When CaMgTe2 (R-3m) is calculated with first-order quasi-harmonic phonons in HSE06 (with r2SCAN's k-mesh correction), the degree of cancellation of the positive part of the thermal expansion by negative-γ phonon modes at 300 K with the HSE06 hybrid functional is 0.00 %.